According to r2SCAN-D4//ωB97X-D3(BJ), the gas-phase ligand exchange NbH2F3 + BH3 → NbH3F2 + BH2F (remark: not checked against measurements) has an enthalpy of reaction at 298 K of -7.5 kJ/mol.
According to DFT (r2SCAN), an ordered alloy with Re on 1 of 16 Mo sites in Mo (Im-3m) (neutral Mo15Re cell of symmetry Pm-3m, in tension along [100], other stresses relaxed) has a strain perpendicular to both the pulling direction and [010] at 13.8% axial extension of -3.8 % and a strain perpendicular to both the pulling direction and [010] at 15% axial extension of -4.4 %.
According to HSE06-D3(BJ)//r2SCAN+rVV10 with a ωB97M-V cluster correction, the etch step (*O)3Si(OCH3) + HF(g) → (*O)3SiF + CH3OH(g) (HF replacing OCH3) on α-cristobalite SiO2(101) with 4.9 × 10¹⁴ OCH3 cm⁻² (1.63 nm² supercell) (remark: r2SCAN+rVV10 missed its lab check on barriers) has an E(TS) − E(adsorbed reactants) of 1.22 eV, a saddle-point energy relative to the separated-reactant asymptote of 0.79 eV and a backward activation energy Ea,b (adsorbed products as reference) of 1.40 eV.
According to PBEsol (partly with r2SCAN force constants) + T-matrix and Boltzmann transport, La at the Al position (La_Al) in AlSb (aluminum antimonide) (q = 0, La displaced into an interstitial–vacancy-like geometry, n_def = 1 × 10²⁰ cm⁻³) (remark: the same calculation in r2SCAN missed its lab check) has an average inverse relaxation time for phonon-defect scattering at 0.5 THz (mass term only) of 0.080 ns⁻¹, an average inverse relaxation time for phonon-defect scattering at 1 THz (mass term only) of 3.0 ns⁻¹, an average inverse relaxation time for phonon-defect scattering at 1.5 THz (mass term only) of 51 ns⁻¹, an average inverse relaxation time for phonon-defect scattering at 2 THz (mass term only) of 22 ns⁻¹ and an average inverse relaxation time for phonon-defect scattering at 3 THz (mass term only) of 6.2 ns⁻¹.
According to r2SCAN+rVV10, a short-circuited HfN(001)/Hf0.5Zr0.5O2(001)/HfN(001) heterostructure with Hf0.5Zr0.5O2 in the polar orthorhombic phase (Pca2_1) (8 cation planes thick, ordered alloy, rock-salt HfN strained to fit the film, abrupt single-domain model, polarization counted from cubic fluorite, at the interface that the polarization points away from) (remark: not checked against measurements; the film became distorted at an interface; the film reconstructed here) has an out-of-plane separation Δz between the film's outermost cations and the electrode's terminating plane of 2.78 Å, a buckling of the interfacial electrode plane of 0.22 Å, an electrode Bader charge (half nearest the interface) of 1.98 e/nm², an average Bader charge of the film's outermost O atoms of -1.37 e and a height of the film's outermost O atom relative to its last cation plane of 0.76 Å.
According to r2SCAN+rVV10, the band of the rock of CH3 bonded to Si (the highest in wavenumber of 3 such; 3 modes per cell) at the reacting site after the step S-H* + SiMe3(NMe2) → S-SiMe3* + HNMe2 on zincblende ZnS(110) surface with one H2S adsorbed per surface Zn atom and 1/3 of the molecules dissociated to SH + H (1.2 nm² supercell) (remark: the product may have lower forms) has a lower end of the band's harmonic frequency range of 850 1/cm and a position of the band's highest-lying mode in the harmonic approximation of 869 1/cm.
At the DFT (r2SCAN) level, a Zn atom (bonded to 4 O; to 5 O without the defect; 2.61 Å from the defect) at an O vacancy (charge +2; the missing O was bonded to 2 Ga and 2 Zn; nearest metals Ga at 1.8 Å, Ga at 2.0 Å, Zn at 2.1 Å, Zn at 2.6 Å and Zn at 3.4 Å) in amorphous Ga-Zn oxide (Ga:Zn = 1:1) (remark: not checked against measurements; a learned potential made the glass; without the cell's charged background, about 0.2 eV higher per unit of positive charge; with the core hole its sign may differ) shows an initial-state Zn 1s binding energy relative to the average for zinc in the defect-free film of 0.35 eV and an initial-state chemical shift of the Zn 1s XPS binding energy from the same atom's defect-free value of 0.32 eV.
At the r2SCAN+rVV10 on rev-vdW-DF2 geometries level, an ordered monolayer of the carboxylic acid C7H6O2 (R-COOH → RCOO* + ½ H2, R = phenyl) on bare ZrN(100) surface (coverage 3.82 molecules nm⁻², 2 per surface cell) (remark: this kind of calculation missed its lab check; such changes were mostly too negative) shows a work function difference (coated minus uncoated) of 0.06 eV.
According to hybrid DFT (HSE06), a N-site vacancy (V_N) in c-boron nitride (M_tot = 0 μ_B at q = +3, M_tot = 1 μ_B at q = +2) (remark: such values missed their lab check) has a full width at half maximum of the emission band at 0 K for electron capture at charge +3 of 0.68 eV.
According to DFT (r2SCAN), an O atom (bonded to 1 In and 3 Zn; 3.67 Å from the defect) at interstitial H (charge -1; as H on metal; nearest metals In at 1.8 Å, Ga at 1.9 Å, Zn at 2.5 Å, Zn at 3.2 Å and In at 3.3 Å) in amorphous multicomponent oxide with In, Ga and Zn cations in a mole ratio of 2:1:3 (remark: such values missed their lab check; a learned potential made the glass; usually not the lowest form at this charge; includes a lasting rearrangement of the glass; the sign means little, as η is near 1) has an oxygen-17 quadrupolar coupling C_Q of -2.26 MHz and an asymmetry parameter η of the electric field gradient tensor of 0.92.
According to binary-encounter-Bethe (BEB) theory on Hartree-Fock orbitals with an ωB97M-V threshold, gaseous Te(SiMe3)2 (name: bis(trimethylsilyl)tellurium) (remark: this method missed its lab check) has a maximum total electron-impact ionization cross section of 29.3 Å².
According to r2SCAN on r2SCAN+rVV10 geometries, an N atom (bonded to 3 Al of the surface) of reacted NO (split into N (on Al) and O (on Al)) on bare Al(111) slab (coverage 0.91 × 10¹⁴ cm⁻²) (remark: other products may be lower) has a net Bader charge of the nitrogen atom in the ground state of -2.29 e, a Bader atomic charge q(N) in the core-hole final state, hole charge counted of -1.78 e and a screening electrons gained by the adsorbate with the core hole (Bader count, which overstates charge transfer) of 0.50.
At the rev-vdW-DF2 with HSE06 band edges level, Pt at the Ga position (Pt_Ga) in ordered Ga0.5Al0.5Sb (P-4m2) (ordered alloy, chemical potentials referenced to the elemental phases) (remark: a lower state may be missing; not checked against measurements) shows a ΔHf (EF = E_VBM + Eg/2) of 1.30 eV and a stable charge state q at midgap EF of 0.00 e.
According to HSE06 at r2SCAN's lattice, the P-Mg pair (P_In–Mg_In) in InP (indium(III) phosphide) (C1 geometry, q = -1) (remark: further local modes may be missing) has a ⟨d(P–P)⟩ over 3 P neighbors of the defect P (64-site cell, single k-point) of 2.254 Å and an average Mg–P bond length (3 bonds of the defect Mg, 64-site supercell, single k-point) of 2.532 Å.
According to HSE06 on r2SCAN geometries, a hydroxyl's H at interstitial H (charge -1; with two electrons trapped on metals) in amorphous Ga-Zn oxide (Ga:Zn = 1:2) (remark: such values missed their lab check, which had only other elements; a learned potential made the glass; some sites may ionize in a larger cell; some sites aren't minima in HSE06; most sites include a lasting rearrangement of the glass; most sites are probably less stable than at charge +1) has a mean magnitude of the ²H quadrupolar coupling constant C_Q over 32 sites of 0.240 MHz, a smallest ²H NMR quadrupolar coupling magnitude C_Q in a set of 32 sites of 0.118 MHz, a max. absolute ²H QCC (C_Q, 32 sites) of 0.306 MHz, a 1σ spread in the magnitude of C_Q(²H) across 32 sites of 0.058 MHz, an average of abs(C_Q) for hydrogen-2 over the 3 sites where the O it is bound to is bonded to 2 Ga of 0.217 MHz and a ²H C_Q magnitude (mean of the 5 sites on O bonded to 1 Ga and 1 Zn) of 0.257 MHz.
According to DFT (r2SCAN), an ordered alloy with Al on 1 of 16 Ge sites in Ge (germanium) (Fd-3m) (neutral Ge15Al supercell, space group F-43m, (111)[11-2] shear, all other stress components relaxed) has a strain normal to the shear plane at 1.4% shear strain of 0.0 %, a strain normal to the shear plane at 3.5% shear strain of -0.1 %, a strain normal to the shear plane at 7% shear strain of 0.0 %, a strain normal to the shear plane at 10.5% shear strain of 0.0 %, a strain normal to the shear plane at 14% shear strain of 0.0 % and a strain normal to the shear plane at 17.5% shear strain of -0.1 %.
At the DD-PBE0 on HSE06 geometries level, the Ga-Ga pair (Ga_As–Ga_As) in GaAs (gallium(III) arsenide) (charge -1, spin 1/2, about C1 symmetry, nucleus: As with 4 Ga at 2.45 to 2.49 Å, 4.14 Å from the atom with the most spin) (remark: sensitive to the k-mesh) shows a Voronoi atomic spin population ρ of 0.040 electrons.
According to HSE06-D3(BJ)//r2SCAN+rVV10 with a ωB97M-V cluster correction, the reaction N-H* + Si(OMe)4 → N-Si(OMe)3* + MeOH (first ligand exchange) on β-Si3N4(0001) surface with 6.0 NH2/nm² and 6.0 NH/nm² (1.50 nm² surface cell) (remark: not checked against measurements) has a reactant adsorption energy (negative if bound) of -0.71 eV, a reaction energy from separated reactants to separated products of -0.16 eV, a reaction energy from isolated reactants to adsorbed products (before desorption) of -0.34 eV and an energy required to desorb the gaseous product of 0.18 eV.
According to PBEsol ΔSCF on r2SCAN+rVV10 geometries, a C atom (bonded to 3 H and N; one of 4 alike) of intact adsorbed SiMe2(NMe2)2 on clean β-Ga2O3(010) surface (coverage 0.73 × 10¹⁴ cm⁻²) (remark: not checked against measurements; the surface is metastable, as it has a lower form; at best metastable, as a reacted form is lower) has a ΔBE(C 1s) relative to C bonded to 3 H and 1 N in Me2Si(NMe2)2(g) of 0.94 eV.
At the DFT (LDA) level, perovskite-phase BaZrO3 with 1 indium and 1 tantalum co-substituted for zirconium in every 8 formula units (stress-free P-1 structure, most stable ordering found, pseudocubic frame with a ≤ b ≤ c) (remark: the same calculation in r2SCAN+rVV10 missed its lab check; its symmetry isn't settled) shows a soft phonon frequency for polarization along a of 109 1/cm, a wavenumber of the soft transverse optical phonon polarised along b of 105 1/cm, a c-axis soft-mode frequency of 118 1/cm, a proportion of the ionic dielectric response along a arising from the soft phonon of 0.56, a soft-mode dielectric strength normalised to the sum over all polar phonons (E ∥ b) of 0.12 and a Δε_soft/ε_ion along c of 0.41.
At the RPBE on r2SCAN geometries level, Mn migration by the interstitial mechanism in TiB2 (P6/mmm) (remark: not checked against measurements; may not be converged with the cell's size) shows a dissolution energy of Mn at the rate-limiting saddle point (reference: bulk manganese) of 8.55 eV.
According to r2SCAN+rVV10//rev-vdW-DF2, the reaction Ni(CO)4* → Ni(CO)3* + CO* on the Al/Ni termination of NiAl(110) precovered by C2H5 at 2.1 per nm² (0.94 nm² surface supercell) (remark: the same calculation in rev-vdW-DF2 missed its lab check on clean surfaces' barriers; the clean surface was searched harder than the layer; no saddle was found on the path; the clean surface's value is doubtful) has an adsorbate-induced change in the proposed pathway's maximum energy with respect to the clean surface (gas reference) of -0.10 eV.
At the rev-vdW-DF2 level, an ordered monolayer of the phosphonic acid C10H6F17O3P (R-PO(OH)2 → RPO3* + H2, R = 1H,1H,2H,2H-perfluorodecyl) on adsorbate-free Rh(111) surface (coverage 2.68 molecules nm⁻², 1 per surface cell) (remark: this kind of calculation missed its lab check; such changes were mostly too negative) shows a work function difference (coated minus uncoated) of 0.96 eV.
According to DFT (r2SCAN), rhodium at the coincidence-lattice interface between the (111) face of Cu and the (0001) face of Ru (most favourable solute site, one atom per 0.72 nm² of interface, 13:12 surface-cell matching, twisted by 16.1°, Ru lattice strained -2.7% and -2.7%) (remark: an idealized interface, with no sites tried inside the Ru) has a distance from the Rh solute to the nearest Cu atom of 2.48 Å, a distance from the Rh solute to the nearest Ru atom of 2.57 Å, a Bader charge of the Rh solute of -0.37 e and a Voronoi volume of the Rh solute of 12.6 Å³.
At the PBEsol ΔSCF on r2SCAN+rVV10 geometries level, a Cl atom (bonded to Ti; Cl-Ti 2.17 Å) of intact adsorbed TiCl4 on HfO2(001) (monoclinic, fluorinated, bridging F: 7.6 nm⁻²) (coverage 0.95 × 10¹⁴ cm⁻²) (remark: its lab check passed, but had no case like this; one of several forms of this termination; the surface is metastable, as it has a lower form) shows a binding energy Eb of the chlorine 2p3/2 level with respect to the vacuum level of the surface without adsorbates (calibrated to one measured line) of 204.76 eV.
According to rev-vdW-DF2, the band of the symmetric Si-Cl stretch of Cl bonded to Si (mixed with the skeletal bend at Si bonded to two Cl, O and Si; the 3rd highest in wavenumber of 3 such; one mode per cell) at the reacting site before the step O-Si(SiCl3)Cl2* + H2O → O-Si(SiCl3)Cl(OH)* + HCl (earlier: Si2Cl6 binds at O-H and loses Cl as HCl; SiCl3 = trichlorosilyl) on amorphous InGaZnO4 surface carrying 6.9 × 10¹⁴ OH/cm² (1.2 nm² supercell) (remark: one small patch, and a learned potential made the glass) has a bond length averaged over the stretching bonds of 2.068 Å.
At the rev-vdW-DF2 level, the reaction CHC(C)N* → CHCC* + N* on Co/Si-terminated CoSi2(110) (remark: not checked against measurements) shows a reaction energy with each species adsorbed separately of 0.85 eV.
At the harmonic transition-state theory on r2SCAN+rVV10//rev-vdW-DF2 level, the Ru(10-15) surface reaction Ru(cymene)(chd)* → Ru(cyclo[C(CH(CH2)(CH3))CHCHC(CH3)CHCH])(chd)* + H* in the presence of 5.9 CO per nm² (1.69 nm² cell, chd: 1,3-cyclohexadiene, cymene: p-cymene) (remark: the same calculation in rev-vdW-DF2 missed its lab check on clean surfaces' barriers; any barrier to entering the layer is left out; may be too fast, as any rise to the separated fragments isn't counted) shows a log10 of the reactive sticking coefficient at 300 °C, neglecting site blocking by the layer of 0.0.
According to HSE06 ΔSCF on r2SCAN geometries, the Mg-Mg pair (Mg_Cu–Mg_Cu) in Cu2O (dicopper oxide) (Pn-3m) (charge +2, atom: Mg with 4 O at 1.94 to 2.12 Å, part of the defect) (remark: such values missed their lab check, which had only other elements; the frozen core may make Mg's shifts 10 to 20% too large) has a Mg 2p core-level shift with respect to Mg_Cu in the +1 charge state of 0.57 eV.
According to r2SCAN+rVV10, a single Nb adatom on monolayer WS2 (remark: this method missed its lab check on metal adatoms; the adatom is metastable, as it's lower once it enters or rearranges the surface) has an adsorption energy relative to the free atom (negative = bound) of -2.049 eV.
According to r2SCAN+rVV10, Nb_6 on Si(111):CH3, one CH3 per outermost Si atom (remark: this method missed its lab check; reactions weren't searched for, so a lower one may exist) has a ΔE (surface-bond-breaking vs lowest-energy intact configuration) of -5.98 eV.
At the r2SCAN+rVV10 level, 4H-SiC(0001):H (1 ML H on the top Si layer) after substitution of 1.0 H nm⁻² by Cl (surface unit cell of 0.98 nm²) (remark: on the hexagonally stacked one of this polytype's two terraces; this method missed its lab check on level shifts) shows an Ev of the slab's upper half relative to E_vac of -6.54 eV and a conduction band edge of the slab's upper half on the absolute (vacuum) scale of -3.46 eV.